N2H4 adsorbed on Mo(110) precovered with 1.7 PhEt per nm², 1.75 nm² cell, PhEt: ethylbenzene | RPBE//rev-vdW-DF2 (remark: the same calculation in rev-vdW-DF2 missed its lab check on clean surfaces; the search may have missed a lower arrangement of the layer) | adsorption energy (negative if bound) -0.26 eV
a free-standing (110) film of 6 cation layers cut from monoclinic (P21/c) ZrO2, bare | HSE06 on r2SCAN+rVV10 geometries (remark: this method missed its lab check; the k-mesh can miss a band edge) | ionisation energy (from the bulk band edge, mean of both faces) 6.72 eV
an isolated pair of neutral Ag and Pt atoms, lowest electronic state found, relative to the separate atoms | scalar-relativistic Hartree-Fock (remark: not checked against measurements; lacks spin-orbit coupling, which matters here) | interaction energy (1.1 Å apart) 180.6 eV | interaction energy (1.2 Å apart) 117.5 eV | interaction energy (1.3 Å apart) 77.87 eV | interaction energy (1.4 Å apart) 51.31 eV | interaction energy (1.5 Å apart) 33.87 eV | interaction energy (1.6 Å apart) 22.35 eV
gas-phase reaction Bi(hmds)3 → Bi(hmds)2 + hmds, hmds: bis(trimethylsilyl)amido | a collision-limit estimate on PBE0-D3(BJ) (remark: not checked against measurements) | log10 of an upper bound on the high-pressure rate constant in s⁻¹ (200 °C) -0.8 | log10 of an upper bound on the high-pressure rate constant in s⁻¹ (300 °C) 3.6 | log10 of an upper bound on the high-pressure rate constant in s⁻¹ (400 °C) 6.6
a shorted capacitor of polar (Pca21) Hf0.5Zr0.5O2 (001) between Ta-ended TaC(111) electrodes, 8 cation planes thick, ordered alloy, rock-salt TaC strained to fit the film, abrupt single-domain model, polarization counted from cubic fluorite | RPBE on r2SCAN+rVV10 geometries (remark: the same calculation in r2SCAN+rVV10 missed its lab check; includes any change in the interface's bonding) | change in the electron barrier on polarization switching (pointing away from the electrode minus toward it) -0.56 eV
bare Ir(111), intact adsorbed MgCp2, coverage 0.98 per nm² | r2SCAN on r2SCAN+rVV10 geometries (remark: partly dissociated, with a bond stretched by over 18%) | work function with the adsorbate 3.91 eV
a single Cu adatom on Cu(111) with Ga in a quarter of its top layer | r2SCAN+rVV10 (remark: not checked against measurements; the added element's arrangement is assumed) | hopping diffusion barrier in the easiest direction 0.168 eV
the gas-phase reaction SeH(OEt) → Se + EtOH | transition-state theory on PBE0-D3(BJ) (remark: not checked against measurements; the products need a change of spin) | log10 of the high-pressure rate constant in s⁻¹ (200 °C) -5.4 | log10 of the high-pressure rate constant in s⁻¹ (300 °C) -2.1 | log10 of the high-pressure rate constant in s⁻¹ (400 °C) 0.1
[Sb(C4H3O6)(OH)]⁻(aq), distorted trigonal pyramidal, singlet, ligand bound by 1 alcohol O and 1 carboxyl O, protonated at alcohol O; ligand, in any protonation state: L-tartrate | B3LYP-D4/C-PCM with no outer waters | O-H bond length of the most positive H 0.984 Å | zero-point energy 245.8 kJ/mol | coordination number of Sb 3
amorphous In-Ga-Zn-O (In:Ga:Zn = 1:4:1), O vacancy (charge +1; the missing O was bonded to 3 Ga; nearest metals Ga at 1.7 Å, Ga at 1.9 Å, Ga at 2.6 Å, Zn at 3.4 Å and Ga at 3.4 Å) | hybrid DFT (HSE06) (remark: not checked against measurements; a learned potential made the glass) | energy relative to the mean of the two neighbouring charge states (positive if this form is never stable) 1.86 eV
H-terminated Ge(001)-(2×1) under −3.0% in-plane strain, reaction H* + H* → H2(g) (recombinative desorption) at the two atoms of one dimer (Ge-H and Ge-H), 2.41 nm² supercell | r2SCAN+rVV10 (remark: not checked against measurements) | reaction energy (to the separated products) 1.39 eV | reaction energy (to the adsorbed products, before desorption) 1.33 eV | desorption energy of the gaseous product 0.06 eV
bare Si(100), with buckled dimers (p(2×2)), C atom (bonded to 3 H and Al) of intact adsorbed AlMeCl2, coverage 0.85 per nm² | r2SCAN ΔSCF on r2SCAN+rVV10 geometries (remark: its lab check passed, but had no case like this; at best metastable, as a reacted form is lower) | core-level C 1s binding energy (from the vacuum level of the adsorbate-free surface, calibrated to one measured line) 289.08 eV
an isolated pair of neutral Zr and Sn atoms, lowest electronic state found, relative to the separate atoms | scalar-relativistic LDA (remark: not checked against measurements) | interaction energy (1.3 Å apart) 67.77 eV | interaction energy (1.4 Å apart) 45.15 eV | interaction energy (1.5 Å apart) 29.61 eV | interaction energy (1.6 Å apart) 18.94 eV | interaction energy (1.8 Å apart) 6.809 eV | interaction energy (2 Å apart) 0.728 eV
W (Im-3m), free-standing 0.67 nm thick (110) film, 3 atomic layers, with 7 O atoms/nm² adsorbed in an ordered layer on the top face | PBEsol on rescaled r2SCAN geometries (remark: not checked against measurements) | adsorption energy per O atom (against ½ O2, negative if bound, without zero-point energy) -4.32 eV
reaction Ru(CH3C(O)CC(CH3)O)(acac)(CO)2* → Ru(acac)(CO)2* + CH3C(O)CC(CH3)O* on Ru/Si-terminated CsCl-type RuSi(110), acac: acetylacetonate | harmonic transition-state theory on optB88-vdW//rev-vdW-DF2 (remark: the same calculation in rev-vdW-DF2 missed its lab check on barriers) | log10 of the forward rate constant in s⁻¹ (200 °C) 11.6 | log10 of the forward rate constant in s⁻¹ (300 °C) 11.8 | log10 of the forward rate constant in s⁻¹ (400 °C) 11.9 | log10 of the backward rate constant in s⁻¹ (300 °C, per site at unit coverages) 4.0
am-InGaZnO4, O atom (bonded to 3 In and 1 Ga; 2.61 Å from the defect) at an O vacancy holding one H (charge +1; as H on metal; the missing O was bonded to 1 In and 3 Zn; nearest metals Zn at 1.9 Å, Zn at 2.0 Å, In at 2.0 Å, Zn at 2.8 Å and Zn at 3.3 Å) | LAK on r2SCAN geometries (remark: such values missed their lab check; a learned potential made the glass; includes a lasting rearrangement of the glass) | quadrupole coupling C_Q of ¹⁷O -2.61 MHz
gaseous Si2H5⁻, singlet, anion of: disilanyl radical | ωB97X-D3(BJ) | Hirshfeld charge on the central Si atom -0.37 e | Hirshfeld charge on each lone H on the central Si -0.14 e | Hirshfeld charge on the silyl ligand -0.34 e
Heusler CuAuZn2 (Fm-3m), r2SCAN structure | r2SCAN + SOC (remark: the lattice has imaginary phonons at 295 K in one or more functionals) | product ρλ of resistivity and mean free path (constant mean free path) 8.23 ×10⁻¹⁶ Ω m²
H2O2 adsorbed on TiN(111) whose next N layer is made up entirely of O, with one H per three O, attached to O, 1.08 intact molecules per nm² | vdW-DF2 (remark: not checked against measurements; an idealized termination; at best metastable, as a reacted form is lower in r2SCAN+rVV10) | adsorption energy (negative if bound) -0.68 eV
reactant complex of the gas-phase reaction HfCp2Cl2 + HOSiH2OSiH2OH → Hf(OSiH2OSiH2OH)Cp2Cl + HCl, singlet; second reactant: a molecular model of a pair of neighbouring silanols; surface modeled: silica | ωB97M-V//ωB97X-D3(BJ) (remark: not checked against measurements) | enthalpy at 298 K relative to the separated reactants -47.6 kJ/mol
Si4O5N2 in non-crystalline form, reaction Si-O + HF → Si-F + H-O of one molecule with one Si-O bond, at one 1.64 Å bond picked for a low transition state, with the attacked Si bonded to 3 O and 1 N, and the leaving O to 2 Si at an angle of 125° to the bond, before the molecule comes | r2SCAN+rVV10 (remark: a learned potential made the glass) | Bader charge of the attacked Si 3.23 e | Bader charge of the leaving O -1.63 e
(2×2)-O_hcp/Ru(0001) at θ_O = 0.25, O atom (in Cl3MoO; bonded to Mo) of reacted MoOCl4 (split into Cl3MoO (on O and Ru) and Cl (on Ru)), adsorbate coverage of 0.99 per nm² | RPBE ΔSCF on r2SCAN+rVV10 geometries (remark: not checked against measurements; other products may be lower) | core-level O 1s binding-energy shift (relative to O bonded to Mo in gaseous MoOCl4, after adding the adsorbate-free surface's work function) -3.77 eV
3-layer stack of GaS in AbbA BccB CbbC stacking, stacking written from the bottom layer up, anion sites capitalized | r2SCAN+rVV10 (remark: not checked against measurements) | interlayer binding energy (per interface) 15.49 meV/Å² | electrostatic potential step (vacuum above minus below) -10.3 mV | out-of-plane 2D polarization (positive upward) -0.091 pC/m
m-HfO2, pair made of fluorine incorporated on the oxygen sublattice and an interstitial hydrogen atom, O site surrounded by 3 Hf atoms averaging 2.08 Å away, m_tot(q = 0) = 0 μB, m_tot(q = -1) = 1 μB | DD-r2SCAN (remark: one charge is never the lowest (negative U); the host also self-traps holes; such values missed their lab check) | vertical emission energy if radiative (hole capture at charge -1) 5.05 eV